Calculated properties

When Sc4P3 (R-3m, No. 166) is calculated with r2SCAN, the formation energy from the elements is -1.43 eV atom⁻¹.
In the lab, Ni3Al (L1_2, Pm-3m) shows a formation enthalpy of -37.5 kcal/mol. When Ni3Al (P63/mmc) is calculated with r2SCAN, the formation energy from the elements is -0.41 eV atom⁻¹.
When Y3RhC4 (Immm, No. 71) is calculated with r2SCAN, the formation energy from the elements is -0.45 eV atom⁻¹.
When Rb2WBr5Cl (Fmm2, No. 42) is calculated with r²SCAN+U+rVV10, the formation energy from the elements is -1.36 eV atom⁻¹.
We ran r2SCAN on Ca3IrAl3Ge2 (P-62m, No. 189) and found that its formation energy from the elements is -0.70 eV atom⁻¹.
When Bi6Cr5Se16 (P-1, No. 2) is calculated with r2SCAN, the formation energy from the elements is -0.57 eV atom⁻¹.
We ran r2SCAN on Zr4CoPd (P4/mcc, No. 124) and found that its formation energy from the elements is -0.33 eV atom⁻¹.
When FeInIrO6 (P-31c, No. 163) is calculated with r²SCAN+U, the formation energy from the elements is -1.23 eV atom⁻¹.